DFT results

Within EAM (force field), TaPt in Pmma, #51 (-1% uniaxial strain parallel to [001]) (remark: doubtful: it relaxed to a cell whose proportions differ from the given one's by over 8%) is found to have a volume of 16.6 Å³ per atom.
Within Tersoff (force field), ZnO in P63mc, #186 (ε_biax = +0.5% in the (11-20) plane) is found to have a lowest optical phonon at the zone centre (negative if imaginary) of 31.51 cm⁻¹.
Mg5S4Te in I-4m2, #119 was studied in HSE, where its formation energy equals -1.43 eV per atom.
Within BLYP, Ta5Rh in P4/mmm is found to have a density of states within about 0.4 eV of the Fermi level of 0.844 states/eV per atom.
PtCu2In in P4/mmm, #123 was studied in GGA-PBEsol, where its volume equals 14.4 Å³ per atom.
Fe2Ni3Au in P4/mmm, #123 (in the Fe2Ni3Cu lattice) was studied in r²SCAN (remark: without LO-TO splitting), where its highest zone-center phonon frequency equals 343 cm⁻¹.
In3PAsSb in Imm2, #44 was studied in r²SCAN (remark: without LO-TO splitting), where its highest zone-center phonon frequency equals 289 cm⁻¹.
Within GGA-PBEsol, PbBiVO5 in P-1 (-1.5% uniaxial strain along [001], other dimensions held) (remark: without LO-TO splitting) is found to have a highest zone-center phonon frequency of 854 cm⁻¹.
CsRb3O4 in C2, #5 was studied in r²SCAN, where its mean distance from Cs to its 6 nearest neighbours equals 2.948 Å and its mean distance from Rb to its 6 nearest neighbours equals 2.868 Å.
SiAsS in P-1, #2 (-1.2% uniaxial strain parallel to [100]) was studied in r²SCAN+D3(BJ), where its volume equals 23.0 Å³ per atom.
Within EAM (force field), Ti5Mo3 in Pmm2 is found to have a shear modulus (Hill average) of 66.76 GPa, a Young's modulus (Hill average) of 175.3 GPa, a Poisson's ratio (Hill average) of 0.313, a longitudinal speed of sound in a polycrystal of 6.118 km/s, a transverse speed of sound in a polycrystal of 3.192 km/s and an elastic Debye temperature of 415.9 K.
AlIn3PAsSb2 in Cm was studied in MACE-MPA-0 (machine-learned potential), where its longitudinal speed of sound in a polycrystal equals 4.024 km/s, its transverse speed of sound in a polycrystal equals 2.087 km/s and its elastic Debye temperature equals 223.4 K.